Relaxed structures from a DFT study of randomly placed Si vacancies in Co2Si (Pnma); 3.1 per 100 lattice sites, or 9% of the Si sites, begun with parallel moments

They can include metastable forms, forms that only their symmetry keeps from distorting, and reference structures, such as a clean host or a free molecule. Many lattices were held, and may come from another functional. Learned potentials proposed many of the starting structures, and made any amorphous part.

A periodic cell (128 Co and 58 Si atoms, net moment 49 μB), relaxed in PBEsol with the lattice free:
186
Lattice="-9.5869 -3.6558 -6.9159 -9.5647 3.6585 6.8841 -0.0131 10.9758 -6.9023" pbc="T T T"
Co -11.811 8.236 -11.889
Co -7.035 8.26 -11.9
Si -8.154 6.387 -11.084
Co -10.433 6.411 -10.801
Co -8.716 4.474 -9.956
Co -13.553 8.233 -9.923
Co -8.754 8.231 -9.921
Si -6.228 8.253 -9.666
Si -11.005 4.568 -9.638
Si -11.023 8.24 -9.615
Co -7.364 6.399 -8.868
Co -12.177 6.402 -8.803
Co -9.724 -0.833 -8.455
Co -4.953 6.393 -8.482
Co -9.748 2.725 -8.438
Co -14.574 6.402 -8.415
Co -9.757 6.393 -8.427
Co -14.561 10.063 -8.438
Co -9.747 10.088 -8.429
Co -4.982 10.058 -8.44
Si -3.836 8.217 -7.664
Si -13.419 4.579 -7.635
Si -8.639 4.554 -7.623
Si -13.423 8.228 -7.636
Si -8.627 8.253 -7.631
Co -11.145 0.938 -7.363
Co -6.362 4.583 -7.391
Co -15.962 8.234 -7.362
Co -6.358 8.226 -7.373
Co -11.148 4.571 -7.349
Co -11.156 8.234 -7.329
Co -8.046 -0.787 -6.511
Co -8.062 2.627 -6.547
Co -12.796 2.744 -6.465
Co -8.026 6.402 -6.469
Co -3.212 6.403 -6.472
Co -17.608 10.079 -6.485
Co -12.804 10.067 -6.454
Co -3.236 10.059 -6.482
Co -8.073 10.185 -6.521
Co -12.869 6.397 -6.341
Si -10.494 -0.873 -6.222
Si -10.516 2.737 -6.181
Si -5.777 2.742 -6.199
Si -15.352 6.403 -6.175
Si -10.573 6.401 -6.164
Si -5.742 6.401 -6.212
Si -15.341 10.064 -6.212
Si -10.529 10.086 -6.197
Si -5.781 10.065 -6.193
Si -0.965 10.068 -6.184
Co -9.408 -2.723 -5.399
Co -14.199 4.554 -5.39
Co -9.423 4.594 -5.38
Co -4.612 4.571 -5.419
Co -9.415 8.24 -5.402
Co -4.622 8.235 -5.408
Co -18.981 8.255 -5.392
Co -14.202 8.257 -5.393
Co -9.385 0.928 -5.329
Co -11.791 0.927 -4.974
Co -6.998 0.92 -4.983
Co -16.612 4.641 -4.965
Co -11.833 4.641 -4.964
Co -7.024 4.552 -5.003
Co -16.618 8.168 -4.977
Co -7.037 8.25 -4.983
Co -2.219 8.231 -4.966
Co -11.834 11.901 -4.995
Co -7.022 11.883 -4.981
Co -11.825 8.15 -4.927
Si -12.93 -0.909 -4.191
Si -8.129 -0.897 -4.189
Si -8.151 2.733 -4.201
Si -3.342 2.72 -4.185
Si -12.926 2.773 -4.17
Si -8.176 6.406 -4.187
Si -3.346 6.401 -4.189
Si -8.175 10.053 -4.181
Si -3.353 10.06 -4.175
Si -12.927 10.05 -4.144
Co -10.409 -0.918 -3.911
Co -5.486 -0.903 -3.934
Co -15.207 2.747 -3.926
Co -5.615 2.741 -3.915
Co -10.423 2.768 -3.89
Co -14.985 6.401 -3.944
Co -5.637 6.405 -3.927
Co -0.698 6.406 -3.903
Co -10.484 9.91 -3.862
Co -15.214 10.072 -3.938
Co -5.633 10.057 -3.901
Co -10.498 6.588 -3.821
Co -3.935 0.811 -3.066
Co -13.495 4.693 -3.064
Co -13.458 8.078 -3.109
Co -13.505 11.989 -3.086
Co -13.538 0.924 -3.019
Co -8.754 4.566 -3.014
Co -3.952 4.568 -3.031
Co -18.242 4.664 -2.955
Co -8.856 8.227 -3.006
Co -3.972 8.23 -3.007
Co -8.771 11.888 -3.019
Co -8.699 0.914 -2.903
Si -15.819 0.916 -2.77
Si -15.817 4.606 -2.777
Si -11.033 4.614 -2.766
Si -6.232 4.57 -2.754
Si -15.79 8.209 -2.801
Si -11.065 11.876 -2.797
Si -10.98 0.919 -2.72
Si -6.23 0.905 -2.733
Si -1.383 4.585 -2.728
Si -6.257 8.232 -2.737
Si -6.237 11.886 -2.726
Co -16.938 2.75 -1.961
Co -2.561 2.751 -1.952
Co -16.957 6.416 -1.992
Co -7.37 6.398 -1.954
Co -2.563 6.4 -1.963
Co -12.142 6.499 -2.021
Co -12.113 10.003 -1.971
Co -12.154 -0.909 -1.944
Co -7.361 -0.927 -1.945
Co -12.157 2.758 -1.921
Co -7.37 2.751 -1.931
Co -7.387 10.06 -1.909
Co -14.542 2.773 -1.557
Co -9.74 2.709 -1.521
Co -4.959 2.725 -1.543
Co -14.548 6.401 -1.548
Co -9.76 6.373 -1.54
Co -4.968 6.404 -1.528
Co -9.772 10.074 -1.55
Co -9.765 13.728 -1.545
Si -3.831 0.915 -0.754
Si -13.418 4.567 -0.75
Si -13.388 8.24 -0.781
Si -13.408 0.931 -0.736
Si -18.209 0.959 -0.741
Si -8.623 4.539 -0.713
Si -3.818 4.571 -0.739
Si -8.664 8.237 -0.727
Si -8.643 11.884 -0.723
Co -11.099 8.234 -0.562
Co -15.928 0.932 -0.484
Co -11.152 0.912 -0.459
Co -6.46 0.909 -0.471
Co -1.547 0.94 -0.457
Co -16.044 4.571 -0.497
Co -11.15 4.558 -0.472
Co -6.346 4.564 -0.469
Co -11.137 11.883 -0.475
Co -6.387 8.231 -0.449
Co -8.068 2.602 0.387
Co -3.208 2.738 0.439
Co -12.79 6.405 0.389
Co -8.01 6.394 0.439
Co -8.055 10.057 0.549
Co -12.844 2.748 0.551
Si -10.546 2.719 0.704
Si -5.763 2.73 0.697
Si -15.301 2.76 0.688
Si -10.533 6.4 0.71
Si -5.746 6.404 0.71
Si -10.497 10.046 0.718
Co -14.183 0.9 1.504
Co -9.404 0.896 1.534
Co -4.615 0.909 1.484
Co -14.183 4.603 1.481
Co -9.406 4.56 1.493
Co -4.606 4.567 1.5
Co -9.37 8.208 1.561
Co -11.817 4.535 1.897
Co -7.018 4.557 1.902
Co -11.77 8.226 1.884
Si -8.152 2.743 2.709
Si -8.13 6.426 2.73
Co -10.416 2.741 2.981
Co -5.618 2.738 2.984
Co -10.406 6.394 2.989
Co -8.751 4.58 3.885
Si -11.044 4.559 4.13
Co -12.148 2.736 4.942
Co -7.36 2.746 4.954

A periodic cell (128 Co and 58 Si atoms, net moment 54.8 μB), relaxed in PBEsol with the lattice free:
186
Lattice="4.7942 -10.9933 -0.0175 9.5839 7.3269 -0.0358 -0.052 -0.0004 13.789" pbc="T T T"
Co 11.096 -0.801 0.348
Co 11.042 2.741 0.261
Co 6.36 -8.251 0.426
Co 6.371 -4.584 0.418
Co 1.517 -1.031 0.398
Co 6.359 -0.92 0.437
Co 6.354 2.754 0.433
Co 11.104 -4.576 0.532
Si 3.8 -8.249 0.701
Si 3.79 -4.584 0.691
Si 8.66 -4.584 0.707
Si 3.822 -0.919 0.704
Si 8.651 -0.901 0.655
Si 3.846 2.754 0.724
Si 8.629 2.754 0.68
Si 8.608 6.394 0.685
Co 4.962 -10.082 1.484
Co 4.951 -6.413 1.468
Co 9.779 -6.427 1.545
Co 4.949 -2.756 1.474
Co 9.758 -2.726 1.492
Co 9.775 0.931 1.455
Co 9.776 4.567 1.455
Co 4.978 0.917 1.552
Co 7.37 -6.41 1.926
Co 2.557 -2.756 1.909
Co 12.122 -2.762 1.861
Co 7.359 -2.748 1.911
Co 2.564 0.899 1.927
Co 7.368 0.926 1.913
Co 12.139 0.917 1.865
Co 7.344 4.605 1.916
Si 6.232 -8.243 2.708
Si 6.225 -4.579 2.688
Si 1.428 -0.913 2.718
Si 6.232 -0.9 2.732
Si 11.023 -0.942 2.68
Si 11.028 2.741 2.657
Si 6.231 2.756 2.728
Co 3.956 -8.235 2.979
Co 3.952 -4.579 2.981
Co 8.884 -4.579 2.985
Co 3.96 -0.918 2.99
Co 8.747 -0.921 2.963
Co 3.967 2.738 3.016
Co 8.76 2.743 2.975
Co 8.757 6.418 2.955
Co 10.447 -2.848 3.823
Co 10.399 0.905 3.839
Co 10.394 4.572 3.838
Co 5.617 -10.062 3.877
Co 5.618 -6.407 3.873
Co 10.491 -6.337 3.923
Co 5.612 -2.754 3.876
Co 5.661 0.916 4.036
Si 8.156 -2.764 4.137
Si 12.909 -2.761 4.075
Si 8.11 4.602 4.125
Si 3.346 -6.41 4.16
Si 8.189 -6.407 4.159
Si 3.353 -2.743 4.17
Si 3.38 0.919 4.182
Si 8.119 0.897 4.158
Co 7.021 -4.584 4.913
Co 11.75 -4.576 4.911
Co 11.798 -0.925 4.908
Co 7.016 2.756 4.943
Co 7.04 -8.211 4.953
Co 2.208 -4.578 4.95
Co 7.022 -0.978 4.983
Co 2.207 -0.914 4.95
Co 9.414 -0.966 5.341
Co 9.377 6.408 5.34
Co 4.615 -8.241 5.366
Co 9.413 -4.674 5.384
Co 4.625 -4.571 5.388
Co 4.633 -0.893 5.366
Co 9.392 2.742 5.354
Co 4.703 2.838 5.394
Si 10.495 0.902 6.139
Si 10.498 4.579 6.141
Si 5.753 -10.082 6.152
Si 5.775 -6.404 6.152
Si 10.517 -2.806 6.172
Si 5.77 -2.726 6.176
Co 3.2 -6.409 6.434
Co 12.79 -2.752 6.378
Co 3.198 -2.745 6.441
Co 3.222 0.946 6.431
Co 7.892 0.904 6.419
Co 7.895 4.568 6.415
Co 8.089 -6.219 6.509
Co 8.082 -2.919 6.464
Co 11.058 -4.767 7.211
Co 6.238 2.775 7.19
Co 6.339 -8.244 7.316
Co 6.435 -4.571 7.316
Co 1.541 -0.925 7.342
Co 11.114 -0.934 7.297
Co 6.271 -0.762 7.261
Co 11.112 2.739 7.306
Si 8.58 -0.944 7.546
Si 3.803 -8.248 7.593
Si 3.81 -4.58 7.6
Si 3.829 -0.885 7.569
Si 8.569 2.741 7.581
Si 3.824 2.788 7.554
Si 8.573 6.395 7.579
Co 9.725 -6.333 8.306
Co 4.93 -10.087 8.38
Co 4.939 -6.412 8.377
Co 9.694 -2.807 8.356
Co 4.929 -2.733 8.37
Co 9.724 0.903 8.395
Co 4.95 0.954 8.374
Co 9.725 4.571 8.403
Co 7.316 -2.696 8.747
Co 7.335 -6.43 8.78
Co 2.537 -2.754 8.827
Co 12.103 -2.783 8.753
Co 2.539 0.915 8.805
Co 7.329 0.938 8.791
Co 12.12 0.911 8.789
Co 7.325 4.559 8.796
Si 6.192 -8.249 9.597
Si 6.22 -4.571 9.576
Si 10.968 -4.588 9.555
Si 1.399 -0.926 9.626
Si 6.195 -0.903 9.584
Si 10.977 -0.928 9.578
Si 10.988 2.742 9.594
Si 6.193 2.751 9.572
Co 8.665 -4.562 9.73
Co 8.715 -0.906 9.847
Co 3.917 -8.265 9.876
Co 3.944 -4.584 9.88
Co 3.922 -0.915 9.873
Co 8.737 2.744 9.882
Co 3.926 2.753 9.864
Co 8.707 6.394 9.868
Co 10.362 -6.416 10.725
Co 10.364 -2.765 10.743
Co 5.573 -10.08 10.77
Co 5.561 -6.411 10.762
Co 5.564 -2.739 10.758
Co 5.575 0.926 10.756
Co 10.415 0.904 10.873
Co 10.414 4.578 10.878
Si 8.098 -6.399 11.024
Si 12.886 -2.775 11.014
Si 8.1 -2.744 11.018
Si 3.302 0.922 11.048
Si 3.287 -6.427 11.057
Si 3.291 -2.74 11.064
Si 8.146 0.919 11.064
Si 8.144 4.571 11.074
Co 6.964 -8.237 11.827
Co 6.955 -4.574 11.813
Co 11.736 -4.598 11.846
Co 11.75 -0.95 11.822
Co 6.965 -0.911 11.823
Co 6.971 2.749 11.827
Co 2.184 -4.582 11.857
Co 2.165 -0.894 11.872
Co 9.337 -4.582 12.202
Co 9.382 -0.896 12.232
Co 4.561 -8.25 12.267
Co 4.56 -4.579 12.27
Co 4.562 -0.914 12.266
Co 9.435 2.745 12.286
Co 4.567 2.756 12.257
Co 9.373 6.37 12.256
Si 5.684 -6.417 13.044
Si 10.484 -6.395 13.036
Si 5.688 -2.746 13.045
Si 10.483 -2.749 13.046
Si 5.701 -10.1 13.061
Si 5.7 0.918 13.061
Co 3.038 -6.415 13.321
Co 7.965 -6.41 13.32
Co 3.03 -2.75 13.331
Co 7.964 -2.754 13.31
Co 12.754 -2.762 13.292
Co 3.184 0.924 13.343
Co 7.961 0.925 13.32
Co 7.946 4.574 13.331

A periodic cell (128 Co and 58 Si atoms, net moment 54.5 μB), relaxed in PBEsol with the lattice free:
186
Lattice="-9.5909 -7.3268 -0.0165 -9.5923 7.3285 -0.0163 -0.0239 -0.0003 -13.7783" pbc="T T T"
Co -8.05 -4.589 -13.356
Co -17.633 -0.915 -13.373
Co -12.85 2.763 -13.362
Co -12.849 -4.584 -13.344
Co -12.861 -0.921 -13.336
Co -8.057 -0.924 -13.346
Co -3.248 -0.917 -13.337
Co -8.053 2.769 -13.345
Si -10.568 -4.583 -13.065
Si -15.353 -0.927 -13.077
Si -10.575 -0.917 -13.071
Si -15.369 2.759 -13.076
Si -10.573 2.756 -13.066
Si -10.558 6.416 -13.076
Si -5.778 -0.915 -13.05
Si -5.769 2.748 -13.042
Co -9.44 -6.42 -12.272
Co -9.443 -2.763 -12.262
Co -14.236 0.923 -12.278
Co -9.438 0.923 -12.271
Co -9.445 4.603 -12.256
Co -14.221 -2.78 -12.191
Co -4.641 -2.724 -12.25
Co -4.633 0.911 -12.241
Co -11.836 0.92 -11.856
Co -11.832 -2.771 -11.831
Co -7.04 -2.748 -11.849
Co -16.638 0.914 -11.844
Co -7.022 0.92 -11.842
Co -2.237 0.917 -11.809
Co -11.839 4.616 -11.837
Co -7.037 4.582 -11.821
Si -8.184 -4.59 -11.063
Si -17.799 -0.905 -11.077
Si -12.949 2.763 -11.054
Si -12.975 -4.615 -11.031
Si -12.96 -0.93 -11.041
Si -8.139 -0.896 -11.041
Si -3.381 -0.864 -10.997
Si -8.158 2.734 -11.048
Co -15.23 -0.916 -10.796
Co -10.432 -0.927 -10.787
Co -15.23 2.751 -10.793
Co -10.453 2.78 -10.773
Co -10.471 -4.697 -10.742
Co -5.677 -0.829 -10.74
Co -5.681 2.641 -10.725
Co -10.506 6.542 -10.711
Co -8.908 -6.406 -9.88
Co -8.774 -2.747 -9.903
Co -3.962 -2.737 -9.867
Co -13.551 0.934 -9.883
Co -8.794 0.922 -9.899
Co -8.78 4.575 -9.888
Co -4.248 0.924 -9.802
Co -13.458 -2.773 -9.73
Si -11.046 -2.789 -9.627
Si -6.243 -2.729 -9.633
Si -15.823 0.909 -9.624
Si -11.047 0.934 -9.632
Si -11.056 4.621 -9.593
Si -6.176 4.563 -9.613
Co -16.97 -0.924 -8.857
Co -12.112 -4.791 -8.838
Co -7.37 -4.583 -8.838
Co -12.166 -0.895 -8.815
Co -7.347 -0.877 -8.83
Co -7.33 2.721 -8.837
Co -2.596 -0.868 -8.733
Co -12.169 2.792 -8.743
Co -9.774 -4.562 -8.415
Co -14.544 -0.949 -8.426
Co -9.775 -0.914 -8.401
Co -4.98 -0.948 -8.4
Co -14.562 2.76 -8.396
Co -9.768 2.764 -8.387
Co -4.904 2.828 -8.386
Co -9.801 6.394 -8.428
Si -8.568 0.915 -7.654
Si -8.657 -6.426 -7.619
Si -8.626 -2.733 -7.639
Si -3.796 -2.716 -7.578
Si -13.441 0.897 -7.598
Si -3.767 0.87 -7.569
Si -8.635 4.591 -7.606
Co -6.265 0.93 -7.52
Co -11.32 -2.772 -7.397
Co -1.454 0.794 -7.41
Co -15.972 0.92 -7.357
Co -11.169 0.923 -7.356
Co -6.37 -2.742 -7.343
Co -6.383 4.57 -7.349
Co -11.121 4.743 -7.249
Co -8.022 -4.576 -6.471
Co -12.898 -4.433 -6.547
Co -12.894 -1.043 -6.514
Co -17.608 -0.912 -6.484
Co -8.019 -0.914 -6.463
Co -8.032 2.744 -6.472
Co -12.898 2.727 -6.329
Si -10.594 -4.592 -6.222
Si -15.345 -0.934 -6.227
Si -10.613 -0.932 -6.202
Si -5.744 -0.887 -6.189
Si -15.35 2.744 -6.178
Si -10.611 2.764 -6.193
Si -5.772 2.757 -6.193
Co -3.068 -0.938 -6.143
Co -9.453 -6.428 -5.426
Co -9.444 -2.756 -5.435
Co -14.221 -2.749 -5.406
Co -4.631 -2.727 -5.384
Co -14.227 0.882 -5.383
Co -9.427 0.915 -5.43
Co -4.611 0.945 -5.42
Co -9.476 4.603 -5.405
Co -2.241 0.974 -5.089
Co -7.027 -2.755 -4.971
Co -11.834 -2.744 -4.991
Co -16.631 0.905 -4.978
Co -11.855 0.925 -5.004
Co -7.004 0.922 -5.032
Co -7.049 4.593 -4.978
Co -11.915 4.462 -4.93
Si -12.961 -4.589 -4.2
Si -8.178 -4.589 -4.204
Si -17.892 -0.913 -4.239
Si -12.957 -0.897 -4.182
Si -8.147 -0.908 -4.196
Si -8.168 2.745 -4.198
Co -10.625 6.4 -4.166
Co -10.442 -4.575 -3.929
Co -15.233 -0.914 -3.931
Co -10.426 -0.913 -3.925
Co -5.507 -0.908 -3.932
Co -5.642 2.745 -3.91
Co -15.062 2.751 -3.934
Co -10.419 2.753 -3.925
Co -3.88 -2.706 -3.141
Co -3.928 0.808 -3.098
Co -13.515 1.021 -3.07
Co -8.797 -6.406 -3.035
Co -13.556 -2.749 -3.032
Co -8.759 -2.746 -3.032
Co -8.769 0.912 -3.033
Co -8.778 4.574 -3.03
Si -6.195 -2.744 -2.763
Si -15.809 0.928 -2.765
Si -11.067 0.934 -2.779
Si -6.229 0.906 -2.755
Si -1.493 0.879 -2.797
Si -11.046 4.603 -2.762
Si -11.028 -2.747 -2.739
Si -6.244 4.579 -2.74
Co -12.168 -4.598 -1.969
Co -7.359 -4.576 -1.987
Co -16.985 -0.909 -2.004
Co -12.17 -0.913 -1.958
Co -7.363 -0.917 -1.974
Co -2.611 -0.924 -1.963
Co -7.375 2.74 -1.956
Co -12.193 2.778 -1.991
Co -14.563 -0.904 -1.558
Co -4.973 -0.914 -1.551
Co -14.557 2.764 -1.563
Co -9.81 6.414 -1.614
Co -9.772 -4.584 -1.545
Co -9.77 -0.914 -1.537
Co -4.967 2.729 -1.539
Co -9.782 2.752 -1.546
Si -8.64 -6.423 -0.758
Si -3.851 -2.738 -0.753
Si -3.837 0.911 -0.758
Si -13.45 -2.752 -0.727
Si -8.64 -2.755 -0.743
Si -13.437 0.921 -0.749
Si -8.637 0.922 -0.739
Si -8.653 4.595 -0.746
Co -11.166 -2.751 -0.456
Co -6.361 -2.74 -0.467
Co -15.956 0.917 -0.474
Co -11.162 0.916 -0.473
Co -11.162 4.588 -0.46
Co -6.364 0.917 -0.445
Co -1.568 0.917 -0.45
Co -6.358 4.574 -0.449
